DFT results

LaAg5Te4 (space group C2/m, no. 12)
functional: HSE06
calculated smallest direct gap: 0.755 eV

CH3F2NOS (space group P-1), at 0.5 GPa
functional: rev-vdW-DF2
electron band mass: 1.02 mₑ

Lu2AsO2 (space group I4/mmm)
functional: PBEsol
electronic density of states near the Fermi level (within about 0.2 eV): 0.144 states/eV per atom
G_VRH: 31.95 GPa
VRH-averaged elastic modulus E: 85.31 GPa
elastic constant C11: 161.1 GPa
elastic constant C12: 86.27 GPa
elastic constant C13: 34.64 GPa

V4ZnAlC2 (space group P-6m2, no. 187), uniaxial strain ∥ [1-100]: +3%, transverse dimensions constant
functional: PBEsol
calculated E_gap: 0.00 eV

PbCd2SSe2 (space group Cm, no. 8), in the HgCd2SSe2 lattice
functional: HSE06
calculated smallest direct gap: 2.268 eV
harmonic average of the effective mass of holes over crystal directions: 0.872 mₑ

Ru4Ni5 (space group I4/mmm), on the lattice of Fe4Ni5
functional: MACE-MPA-0 (machine-learned potential)
compression modulus: 404 GPa

NiAgCu6 (space group Pmm2), +2% biaxial strain in the (010) plane
functional: PBEsol
average volume per atom: 12.2 Å^3/atom

C10H18Br2N4S2Sn (space group P-1, no. 2), pressurized to 3 GPa
functional: PET-OMAD-S+D3(BJ) (machine-learned potential)
remark: without LO-TO splitting
maximum zone-center phonon frequency (no LO-TO splitting): 3212 cm⁻¹